First-principles data

Calculations on the gas-phase reaction RuOF → RuO + F with rev-vdW-DF2//PBE0-D3(BJ) (remark: not checked against measurements; a ground state's spin is unsure; spin-orbit coupling is treated only roughly) yield a reaction enthalpy at 298 K of 513.3 kJ mol⁻¹.
With DD-RSH-CAM, we obtain for a Fe interstitial (Fe_i) in alpha-aluminum(III) oxide (#167) a nearest-neighbour distance dNN of Fe (neighbour: O), charge +5 of 1.82 angstrom, a nearest-neighbour distance dNN of Fe (neighbour: O), charge +3 of 1.93 angstrom, a nearest-neighbour distance dNN of Fe (neighbour: O), charge +2 of 1.99 angstrom, a nearest-neighbour distance dNN of Fe (neighbour: O), charge +1 of 2.05 angstrom, a nearest-neighbour distance dNN of Fe (neighbour: O), charge -1 of 2.07 angstrom and a nearest-neighbour distance dNN of Fe (neighbour: O), charge -2 of 2.12 angstrom.
With transition-state theory on r2SCAN+rVV10, we obtain for butanal adsorbed on bare Pt(111) (1.07 nm² cell) (remark: its electronic state is in doubt) an Arrhenius Ea for molecular desorption at 250 °C of 0.90 eV, a log10 of the prefactor of molecular desorption in s⁻¹ at 250 °C of 18.3, a log10 of the molecular desorption rate constant in s⁻¹ at 150 °C of 7.5, a log10 of the molecular desorption rate constant in s⁻¹ at 250 °C of 9.6, a log10 of the molecular desorption rate constant in s⁻¹ at 350 °C of 11.0 and a log10 of the molecular desorption rate constant in s⁻¹ at 450 °C of 12.0.
With r2SCAN-D4//ωB97X-D3(BJ), we obtain for the gas-phase dissociative ionization e⁻ + TiCpBr2 → TiBr2⁺ + Cp + 2 e⁻ (remark: not checked against measurements) a thermodynamic threshold energy at 0 K of 11.83 eV.
Calculations on wz-AlN with a cation-site Lu concentration of 8.33% ((0001) film at -1% biaxial strain, one quasi-random Al44Lu4N48 cell) with LDA (remark: the same calculation in r2SCAN+rVV10 missed its lab check) yield a piezoelectric coupling coefficient kt^2 of 7.9 %.
Calculations on the splitting of surface-bound SiClF3 into surface-bound SiF3 and one chlorine adatom on the silicon/titanium-terminated (131) face of C54 TiSi2 (a-axis shortest, c-axis longest) with harmonic transition-state theory on rev-vdW-DF2 (remark: this method missed its lab check on barriers) yield a log10 of the forward rate coefficient in s⁻¹ at 200 °C of 11.2, a log10 of the forward rate coefficient in s⁻¹ at 300 °C of 11.4, a log10 of the forward rate coefficient in s⁻¹ at 400 °C of 11.6, a log10 of the backward rate constant in site⁻¹ s⁻¹ at 300 °C and unit coverages of -5.1 and a log10 of the fraction of gas-phase collisions with the surface that lead to reaction at 300 °C of -0.2.
Calculations on the reaction Hf* + 4 F* + 3 H2(g) → Hf vacancy + HfH3F(g) + 3 HF(g) at a top Hf atom (originally bonded to 6 F) on HfF4(100) (1.52 nm² cell) with ωB97M-V//r2SCAN+rVV10 (remark: r2SCAN+rVV10 missed its lab check on which materials etch) yield an overall reaction energy per atom removed of 10.22 eV.
With PBE0-D3(BJ)//ωB97X-D3(BJ), we obtain for the gas-phase ion-pair formation e⁻ + CF3CH=CHCF3 → CF3CHCH⁻ + CF3⁺ + e⁻ (parent molecule: (E)-1,1,1,4,4,4-hexafluoro-2-butene) (remark: not checked against measurements) a thermodynamic threshold energy at 0 K of 12.11 eV.
With ωB97M-V without VV10//ωB97X-D3(BJ), we obtain for gaseous CHF2Br (name: bromodifluoromethane) a μ_tot of 1.38 D and a mean electronic polarisability at zero frequency of 5.73 Å³.
Calculations on the reaction Si-Si + H2O → Si-OH + H-Si of one molecule with one Si-Si bond in amorphous SiOₓ with x = 1.75 (modelled as Si40O70) (at one 2.35 Å bond picked for a low product and as typical, with the attacked Si bonded to 3 O and 1 Si, and the leaving Si to 3 O and 1 Si at angles of 102°, 103° and 132° to the bond, in the product) with r2SCAN+rVV10 (remark: the glass is a bond-switching model) yield a separation between the attacked Si and the departing Si of 3.77 angstrom, a Si–O_mol distance at the attacked Si of 1.63 angstrom, a d(O_molecule–H_transferred) of 4.03 angstrom and an interatomic distance between the departing Si and the migrating H of 1.46 angstrom.
Calculations on isolated yttrium atom on a free-standing hexagonal BN monolayer with a quadruple vacancy, formed by removing one B atom and the three atoms bonded to it (where it lands) with r2SCAN+rVV10 yield an electrons lost by Y according to Bader charge analysis of 1.58 e, a Hirshfeld magnetic moment of Y of 0.33 μ_B, a spin moment of the whole cell (N↑ − N↓) of 1 μ_B, a shortest Y–B distance d_min of 2.49 angstrom and a shortest Y–N distance d_min of 2.69 angstrom.
Calculations on the gas-phase dissociative ionization e⁻ + SiH(NHtBu)2 → Si(NHtBu)2 + H⁺ + 2 e⁻ with r2SCAN-D4//ωB97X-D3(BJ) (remark: not checked against measurements) yield a thermodynamic threshold energy at 0 K of 15.50 eV.
Calculations on Mo on pristine free-standing 1L h-BN (single atom) with RPBE on r2SCAN+rVV10 geometries (remark: not checked against measurements; assumes that the spin changes freely) yield a permeation barrier across the sheet, referenced to the landing site of 4.94 eV.
Calculations on the aqueous cleavage of the B-N bond of B(NH2)(OH)-NHB(NH2)2 (a cluster model of boron nitride) by acid hydrolysis with H3O⁺ (3 further explicit waters, etchant at 1 mol/L, associative path) with PBE0-D3(BJ)/SMD//B3LYP-D4 (remark: this method missed its lab check) yield a Gibbs free energy of the third intermediate (adduct) relative to the separated reactants at 25 °C of -50.1 kJ mol⁻¹, a free energy of the B–N bond-breaking transition state TS4 relative to the isolated reactants at 25 °C of -11.4 kJ mol⁻¹ and a free energy of the product complex with respect to the isolated reactants at 25 °C of -39.2 kJ mol⁻¹.
Calculations on a full inhibitor layer of pentanenitrile (bound by BuCN → C5H8N* + ½ H2) on bare TiN(100) (1.78 nm² cell, 2.8 molecules per nm²) with r2SCAN+rVV10 yield an average C-Ti bond length to the surface of 2.38 angstrom, an average N-Ti bond length to the surface of 2.20 angstrom, a Bader charge of the largest adsorbed moiety of a molecule, averaged over the molecules of -0.65 e and a dipole moment change per cell with respect to the uninhibited surface (positive end outward = positive) of -0.74 e Å.
With rev-vdW-DF2//r2SCAN+rVV10, we obtain for the reaction Ti(NMe2)4 → Ti(NMe2)3* + NMe2* (Ti(NMe2)4 = tetrakis(dimethylamido)titanium) on a-HfO2 with an OH site density of 6.7 sites/nm² (1.19 nm² cell) (remark: r2SCAN+rVV10 missed its lab check on barriers; a lower path may exist; includes a rearrangement of the surface; one patch of a glass that a learned potential made) an activation barrier relative to the adsorbed state of 1.16 eV.
Calculations on the asymmetric 61.9° grain boundary (1 -5 5)/(-7 -1 1) (Σ17) in fcc Al with PBEsol + Landauer transport (remark: the same calculation in r2SCAN missed its lab check) yield a resistance–area product (RA) of 0.327 fΩ m², a mean electron reflectance with the (1 -5 5) grain as the incident side of 30.5 %, a mean electron reflectance with the (-7 -1 1) grain as the incident side of 35.0 % and an area-normalised Landauer conductance, G/A of 1.001 ×10¹⁵ S/m².
With ωB97M-V//r2SCAN+rVV10, we obtain for the reaction Sc* + 3 F* + 2 HNMe2(g) → Sc vacancy + ScF(NMe2)2(g) + 2 HF(g) at a top Sc atom (originally bonded to 5 F) on fivefold-coordinated site on ScF3(100) (1.62 nm² cell) (remark: r2SCAN+rVV10 missed its lab check on which materials etch; the vacancy's form may be peculiar to r2SCAN+rVV10) an overall reaction energy per atom removed of 8.10 eV.
Calculations on Ru impurity at the Σ5 (210)[001] symmetric tilt grain boundary in face-centered cubic Rh (one solute atom per 0.81 nm²) with GGA-PBEsol (remark: only its sign in r2SCAN was checked against measurements) yield a Rice-Wang embrittlement energy per solute atom, signed negative for embrittlers and positive for cohesion enhancers, solute not redistributed after cleavage of 0.25 eV.
Calculations on rock salt GaN with Zn on 25% of the cation sites and Hf on 25% of the cation sites (stress-free, one quasi-random Ga24Zn12Hf12N48 cell) with GGA-PBEsol (remark: not checked against measurements) yield a cell parameter a of 4.351 angstrom.
Calculations on the O-B pair (O_i–B_Si) in 4H-carborundum (4H polytype, charge 0, spin 1/2, on the hexagonal site of Si, about C1 symmetry, nucleus: B with 1 O at 1.38 Å and 2 C at 1.59 Å, part of the defect, 2.59 Å from the atom with the most spin) with HSE yield a nuclear quadrupole coupling constant of ¹¹B of 4.33 MHz, an EFG asymmetry parameter η of 0.35 and a N↑ − N↓ in the atom's Voronoi cell of 0.018 electrons.
Calculations on the reaction HfCl4 → HfCl3* + Cl* at a full inhibitor layer of iodoethane (bound by EtI → C2H4* + I* + ½ H2; 2.5 per nm²), less one molecule per cell, on bare Ru(0001) (1.57 nm² cell) with rev-vdW-DF2//r2SCAN+rVV10 (remark: not checked against measurements; from a constrained structure, not a true saddle) yield a TS energy relative to separated reactants of -1.87 eV, an activation barrier relative to the adsorbed state of 0.43 eV and an inhibitor-induced shift in transition-state energy (inhibited minus uninhibited surface, each at its best site) of 0.46 eV.
Calculations on the reaction SiH2(g) + Cl* → SiH2Cl* (insertion in a surface bond) at a surface Ge atom on Ge(110) surface covered with adsorbed chlorine (1.36 nm² cell) with r2SCAN+rVV10 (remark: includes the strain of a crowded layer) yield a d(Si-Ge) of the new bond, product of 2.46 angstrom and a d(Si-Cl) of the new bond, product of 2.04 angstrom.
With r²SCAN, we obtain for an O atom (bonded to 2 Ga and 1 Zn; 2.98 Å from the defect) at an O vacancy (charge +2; the missing O was bonded to 1 In and 2 Ga; nearest metals Ga at 1.9 Å, Ga at 2.0 Å, In at 2.6 Å, In at 3.0 Å and Zn at 3.5 Å) in amorphous InGaZnO4 of low density (5.24 g/cm³) (remark: such values missed their lab check; a learned potential made the glass) a C_Q(¹⁷O) of 7.04 MHz and an EFG asymmetry parameter η of 0.24.
Calculations on the reaction WOI4* → WI4* + O* on W(110) with harmonic transition-state theory on rev-vdW-DF2 (remark: this method missed its lab check on barriers; no saddle, as the path falls straight to the products; a reactant or product has no intact minimum; further bonds break past the saddle) yield a log10 of the backward rate constant in site⁻¹ s⁻¹ at 300 °C and unit coverages of 4.4.
Calculations on CHCHC adsorbed on Ir(111) with rev-vdW-DF2 yield a net Bader charge of the adsorbate of -0.48 e, a ΔWF on adsorption, 1.03 nm² per adsorbate of -0.57 eV and a highest harmonic wavenumber of the adsorbate of 3046 cm^-1.
Calculations on CH3C(O)O_ads on molybdenum (321) with rev-vdW-DF2 yield a shortest O–Mo bond length between adsorbate and surface of 2.08 angstrom, a longest C-H bond length in the adsorbate of 1.10 angstrom, an intramolecular C–C bond length of the adsorbed species of 1.50 angstrom and a longest C-O bond length in the adsorbate of 1.28 angstrom.
Calculations on the fragmentation pathway [SnFCl]⁺ → SnF + [Cl]⁺ (gas phase) with ωB97M-V//ωB97X-D3(BJ) (remark: not checked against measurements) yield a ΔE of dissociation at 0 K of 6.60 eV.
Calculations on the reaction O-SiH2(NEt2)* + H2O + H2O → O-SiH2(OH)* + HNEt2 + H2O (co-reactant's ligand exchange; following O-H* + SiH2(NEt2)2 → O-SiH2(NEt2)* + HNEt2; the grafted Si is bonded to one O of the surface) on α-cristobalite SiO2(101) with 4.9 single silanols per nm² (1.63 nm² cell) with transition-state theory on rev-vdW-DF2//r2SCAN+rVV10 (remark: r2SCAN+rVV10 missed its lab check on barriers; a higher saddle may lie on the way) yield a lg(k/s⁻¹), adsorbed state → TS, at 100 °C of -1.1, a lg(k/s⁻¹), adsorbed state → TS, at 200 °C of 1.4, a lg(k/s⁻¹), adsorbed state → TS, at 300 °C of 3.0 and a lg(k/s⁻¹), adsorbed state → TS, at 400 °C of 4.2.
Calculations on a H interstitial (H_i) in rutile tin(IV) oxide (#136) (charge +1, no free-carrier scattering, 1e20 defects/cm³, averaged over directions) with PBEsol (partly with r2SCAN force constants) + T-matrix and Boltzmann transport (remark: the same calculation in r2SCAN missed its lab check on dopants that give free carriers; the defect's scattering is probably a little low) yield a kL (T = 300 K, boundary scattering length 20 nm) of 10.1 W m⁻¹ K⁻¹, a kL (T = 300 K, boundary scattering length 100 nm) of 18.2 W m⁻¹ K⁻¹ and a kL (T = 300 K, boundary scattering length 1000 nm) of 27.6 W m⁻¹ K⁻¹.
With ωB97M-V/SMD//B3LYP-D4, we obtain for aqueous-phase scission of the gallium–phosphorus bond in GaCl2(H2O)-PH2 (a molecular model for GaP) by H3PO4 (3 further explicit waters, etchant at 1 mol/L, a path on which the metal first binds the new group) (remark: this method missed its lab check; includes the metal's uptake of water; the metal may hold too few waters) an electronic energy ΔE of the prereaction complex referenced to the free reactants of -55.6 kJ mol⁻¹, a relative electronic energy of TS1 (Ga–O bond forming, separated reactants = 0) of -31.8 kJ mol⁻¹, an electronic energy change from the separated reactants to the first intermediate (metal bearing a new group other than water, bond still intact) of -74.4 kJ mol⁻¹, a ΔE(TS2, 2 H transfers) relative to separated reactants of -18.6 kJ mol⁻¹, a second-intermediate electronic energy (bond not yet cleaved, incoming non-water group coordinated to the metal, zero at infinitely separated reactants) of -63.5 kJ mol⁻¹ and an electronic energy of TS3 (Ga-P bond cleavage) relative to the separated reactants of -59.1 kJ mol⁻¹.
With DD-RSH-CAM, we obtain for a F dopant on a Se site (FSe) in 2H-molybdenum(IV) selenide (remark: this method missed its lab check on levels) a PL band width W(300 K) for electron capture by the +1 state of 0.31 eV.